Calculated properties

Within PET-OMat-S (machine-learned potential), Hg3CdSeSTe2 in #6 is found to have a bulk modulus of 39 GPa.

Within vdW-DF, a (001)-oriented surface of Zr2N in #141 (11.9 Å slab) is found to have a workfunction of 2.86 eV.

A (100)-oriented surface of HfMoN2 in #62 (13.6 Å slab) was studied in PBEsol, where its calculated band gap equals 0.00 eV.

Within PBEsol, a (010)-oriented surface of IrSnTe4 in #12 (6.1 Å slab) is found to have a DOS near E_F (about ±0.2 eV) of 0.535 states/eV per atom.

A (010)-oriented surface of Ba3Ga2Ge2 in #71 (10.0 Å slab) was studied in HSE06, where its workfunction equals 2.83 eV.

A lithium substitutional on silver (site 2 of 2) in AuAg2GeSe4 in #82 (1/8 substitution) was studied in PET-OMat-S (machine-learned potential), where its substitution energy E_sub equals -1.66 eV.

BaCuCrAs2 in #119 was studied in PET-OMat-S (machine-learned potential), where its V/N equals 22.1 Å³/atom.

Within N12, ZnCo3Te4O12 in #2 (remark: not the ground state) is found to have a formation energy of -0.93 eV atom⁻¹.

Within PBEsol, PbSn2SSe2 in #139 (remark: without LO-TO splitting) is found to have a highest-frequency Γ mode without LO–TO splitting of 138 1/cm.

The (0001) surface of Ta3Te4 in P63/m (8.9 Å film) was studied in HSE06 (remark: doubtful: it includes the strain energy of another functional's geometry), where its E_surf equals 0.91 J/m2.

Within AM05, a (0001)-oriented surface of yttrium fluoride (YF3) in #165 (10.4 Å slab) is found to have a calculated band gap of 7.26 eV.

Ti2ZrMoTe8 in #10 was studied in HISS (remark: not the ground state), where its calculated band gap equals 0.00 eV.

Within r²SCAN+SOC, RuOs2Pd4 in C2/m (remark: doubtful: it includes the strain energy of another functional's geometry) is found to have an Os3Pd4–Ru3Pd4 mixing energy (C2/m endmembers as reference) of -3.587 meV/atom.

Within PBEsol, a neutral oxygen monovacancy (3-fold site) in BaTi2Nb2O6 in #123 (33-atom supercell) is found to have a calculated E_LUMO − E_HOMO of 0.000 eV.

Within HSE06, a molybdenum substitutional on zirconium (8-fold site) in Zr5Si3N in #193 (1/20 substitution) is found to have a DOS near E_F (about ±0.4 eV) of 0.292 states/eV per atom.

An aluminum substitutional on indium in Au4Zn3In in #51 (1/4 substitution) was studied in PBEsol, where its substitution energy E_sub equals -0.67 eV.